| crystal | space group | theory | result |
|---|---|---|---|
| NpBiTl2S4 | #10 | r²SCAN+rVV10 | occupied Np 5f band centre relative to the VBM -0.59 eV; occupied S 3p band centre relative to the VBM -3.37 eV |
| K2Li2NpS4 | C2/m | DFT (r2SCAN) | occupied K 3p band centre relative to the VBM -13.51 eV; occupied Np 5f band centre relative to the VBM -0.72 eV |
| LaCaN | #156 | r²SCAN+rVV10 | occupied La 5d band centre relative to the VBM -2.16 eV; occupied La 4f band centre relative to the VBM -2.03 eV; number of electrons in occupied 2p states per N atom 4.1; occupied N 2p band centre relative to the VBM -2.39 eV |